DFT results

PBEsol on HSE06 geometries predicts that the (Ge_Si + Cr_i) complex in elemental silicon (defect charge +1, electron spin 5/2, point symmetry close to C_2v) has a summed spin population Σρ(Cr) of 3.32 electrons, a summed spin population Σρ(Ge) of 0.06 electrons and a summed spin population Σρ(Si) of 1.62 electrons.
r²SCAN on HSE06 geometries predicts that Cr_Ga in gallium mononitride (net charge +1, S = 1 spin state, roughly trigonal (C_3v)) has a summed spin population Σρ(Cr) of 1.94 electrons, a summed spin population Σρ(Ga) of 0.10 electrons and a summed spin population Σρ(N) of -0.04 electrons.
PBEsol on HSE06 geometries gives Cr on Ga's site in β-Ga2O3 [C2/m] (charge 0, spin 3/2, on the Ga site with 6 O at a mean 2.00 Å, about Cs symmetry) a summed spin population Σρ(Cr) of 2.77 electrons, a summed spin population Σρ(Ga) of 0.05 electrons and a summed spin population Σρ(O) of 0.17 electrons.